## Pb4GeCSn2 [P-4m2], 1 + 1 superlattice
WC results
remark: doubtful: it includes the strain energy of another functional's geometry
E_f: 0.69 eV atom⁻¹

## MnSTe [P2/m]
rev-vdW-DF2 results
E_f: -0.45 eV atom⁻¹

## In3GaTe2SeS [P3m1], 3 + 3 superlattice
r²SCAN+D3(BJ) results
E_f: -0.50 eV atom⁻¹

## HgZnS2 [P3m1]
PET-MAD-S 1.6+D3(BJ) (machine-learned potential) results
E_f: -0.62 eV atom⁻¹

## Ni3Sn2Bi2 [Cm]
PET-OMat-S (machine-learned potential) results
E_f: -0.08 eV atom⁻¹

## Cu2InGaO4 [P-3m1], 1 + 1 superlattice
RPBE+D3 results
remark: doubtful: it includes the strain energy of another functional's geometry
E_f: -1.14 eV atom⁻¹

## Ca2ScReO6 [Fm-3m]
DFT-PBEsol results
E_f: -2.65 eV atom⁻¹

## TaWSe2S2 [P3m1], 4 + 4 superlattice
PBE+D3(BJ) results
E_f: -0.86 eV atom⁻¹

## LiAgTa2O6 [R32], 1 + 1 superlattice
MACE-MPA-0 (machine-learned potential) results
E_f: -2.49 eV atom⁻¹

## LiCuSb [P63mc]
rSCAN results
E_f: -0.30 eV atom⁻¹

## Mg2Zn2S2SeTe [P1], 2 + 2 superlattice
DFT-PBE results
E_f: -0.93 eV atom⁻¹

## In2SbBi [R3m]
PBE+D3 results
remark: doubtful: it includes the strain energy of another functional's geometry
E_f: -0.04 eV atom⁻¹

## SrGaSi [Pmma], 1 + 1 superlattice
DFT-PBEsol results
E_f: -0.45 eV atom⁻¹

## HgZnSSe [P3m1]
DFT (LDA) results
remark: doubtful: it includes the strain energy of another functional's geometry
E_f: -0.47 eV atom⁻¹

## Ta6BSi2 [P-62m]
DFT (LDA) results
remark: doubtful: it includes the strain energy of another functional's geometry
E_f: -0.45 eV atom⁻¹

## Ti2InN MAX phase
DFT-r2SCAN results
E_f: -1.23 eV atom⁻¹